DFT results

| Compound | Case | Method | Ionisation energy [eV] |
|---|---|---|---|
| InAs | thin film exposing the (110) face, about 9 Å thick, with Sb for the outermost As | PBEsol | 4.47 |